Computed values

crystal  symmetry  system  theory  remark  result
beta-Si3N4  P63/m  Mg on Si's site, charge -2  r²SCAN  -  on-site force constant of Mg (softest direction) 15.9 eV/Å²; on-site force constant of Mg (intermediate direction) 18.3 eV/Å²; on-site force constant of Mg (stiffest direction) 21.5 eV/Å²
corundum (aluminum oxide)  -  Mg at an interstitial site (Mgᵢ), defect charge of +2  r²SCAN  -  on-site force constant of Mg (softest direction) 19.6 eV/Å²; on-site force constant of Mg (intermediate direction) 19.6 eV/Å²; on-site force constant of Mg (stiffest direction) 36.9 eV/Å²
4H-silicon carbide  P6₃mc  Mg-for-C substitution (MgC), polytype 4H, neutral defect, Mg relaxed away from the quasi-cubic C position, resembling a vacancy–interstitial pair  HSE06  from a small supercell, whose images affect the defect strongly  on-site force constant of Mg (softest direction) 15.4 eV/Å²; on-site force constant of Mg (intermediate direction) 22.3 eV/Å²; on-site force constant of Mg (stiffest direction) 22.4 eV/Å²
C  Fd-3m  interstitial Mg, charge +2  HSE06  from a small supercell, whose images affect the defect strongly  on-site force constant of Mg (in any direction) 60.8 eV/Å²
MgO (magnesia)  -  -  PBEsol  -  on-site force constant of Mg (in any direction) 11.8 eV/Å²